Computed values

Q: What does PBE0-D3(BJ) give for the gas-phase reaction SbH2(vinyl) → SbH + C2H4?
A: The absolute wavenumber of the transition state's imaginary normal mode is 808 cm^-1, the TS Sb-H bond distance (cleaving bond) is 1.830 Å, the TS Sb-C bond distance (cleaving bond) is 2.221 Å and the TS C-H bond distance (bond being made) is 1.372 Å.

Task: estimate the PBE0-D3(BJ) result for the gas-phase reaction GaCl2(StBu) → GaCl2(SH) + Me2C=CH2.
Answer: absolute wavenumber of the transition state's imaginary normal mode 728 cm^-1, TS C-H bond distance (cleaving bond) 1.167 Å, TS S-C bond distance (cleaving bond) 3.049 Å and TS S-H bond distance (bond being made) 2.152 Å

Q: What does PBE0-D3(BJ) give for the gas-phase reaction Ge(NMe2)2 → GeH(NMe2) + MeN=CH2?
A: The absolute wavenumber of the transition state's imaginary normal mode is 651 cm^-1, the TS C-H bond distance (cleaving bond) is 1.705 Å, the TS Ge-N bond distance (cleaving bond) is 2.112 Å and the TS Ge-H bond distance (bond being made) is 1.691 Å.

Q: What does PBE0-D3(BJ) give for the gas-phase reaction BH2OH → BHO + H2?
A: The modulus of the imaginary harmonic frequency of the transition structure is 1711 cm^-1, the stretched O-H bond length in the TS geometry (bond breaking) is 1.365 Å, the stretched B-H bond length in the TS geometry (bond breaking) is 1.425 Å and the d(H–H) at the saddle point for the bond being formed is 0.996 Å.

Task: estimate the PBE0-D3(BJ) result for the gas-phase reaction Zn(OMe)2 + H2O → Zn(OH)(OMe) + MeOH.
Answer: absolute wavenumber of the transition state's imaginary normal mode 866 cm^-1, TS O-H bond distance (cleaving bond) 1.197 Å, TS Zn-O bond distance (cleaving bond) 1.953 Å, TS O-H bond distance (bond being made) 1.226 Å and TS Zn-O bond distance (bond being made) 1.972 Å

Task: estimate the PBE0-D3(BJ) result for the gas-phase reaction Mo(OiPr)4 → MoH(OiPr)3 + Me2CO (remark: a ground state's spin is unsure).
Answer: absolute wavenumber of the transition state's imaginary normal mode 312 cm^-1, TS C-H bond distance (cleaving bond) 1.833 Å, TS Mo-O bond distance (cleaving bond) 2.202 Å and TS Mo-H bond distance (bond being made) 1.735 Å

Task: estimate the PBE0-D3(BJ) result for the gas-phase reaction SnBr4 + HF → SnFBr3 + HBr.
Answer: absolute wavenumber of the transition state's imaginary normal mode 454 cm^-1, TS F-H bond distance (cleaving bond) 1.235 Å, TS Sn-Br bond distance (cleaving bond) 2.923 Å, TS Br-H bond distance (bond being made) 1.612 Å and TS Sn-F bond distance (bond being made) 2.056 Å

Task: estimate the PBE0-D3(BJ) result for the gas-phase reaction AlH3(NEtMe2) + HF → AlH2F(NEtMe2) + H2.
Answer: absolute wavenumber of the transition state's imaginary normal mode 577 cm^-1, TS F-H bond distance (cleaving bond) 1.101 Å, TS Al-H bond distance (cleaving bond) 1.770 Å, d‡(H···H), forming bond 1.087 Å and TS Al-F bond distance (bond being made) 2.021 Å

Q: What does PBE0-D3(BJ) give for the gas-phase reaction Sb(NEtMe)3 → SbH(NEtMe)2 + MeN=CHMe?
A: The absolute wavenumber of the transition state's imaginary normal mode is 474 cm^-1, the TS C-H bond distance (cleaving bond) is 2.037 Å, the TS Sb-N bond distance (cleaving bond) is 2.290 Å and the TS Sb-H bond distance (bond being made) is 2.009 Å.

Q: What does PBE0-D3(BJ) give for the gas-phase reaction Ge(OEt)4 + H2O → Ge(OH)(OEt)3 + EtOH?
A: The absolute wavenumber of the transition state's imaginary normal mode is 865 cm^-1, the TS O-H bond distance (cleaving bond) is 1.283 Å, the TS Ge-O bond distance (cleaving bond) is 1.930 Å, the TS O-H bond distance (bond being made) is 1.139 Å and the TS Ge-O bond distance (bond being made) is 1.997 Å.

Task: estimate the PBE0-D3(BJ) result for the gas-phase reaction MoOF3 + SiH4 → Mo(O)HF2 + SiH3F.
Answer: absolute wavenumber of the transition state's imaginary normal mode 266 cm^-1, TS Si-H bond distance (cleaving bond) 1.751 Å, TS Mo-F bond distance (cleaving bond) 2.052 Å, TS Mo-H bond distance (bond being made) 1.812 Å and TS F-Si bond distance (bond being made) 1.860 Å

Task: estimate the PBE0-D3(BJ) result for the gas-phase reaction Si(NEt2)4 → SiH(NEt2)3 + EtN=CHMe.
Answer: absolute wavenumber of the transition state's imaginary normal mode 558 cm^-1, TS C-H bond distance (cleaving bond) 1.427 Å, TS Si-N bond distance (cleaving bond) 2.281 Å and TS Si-H bond distance (bond being made) 1.635 Å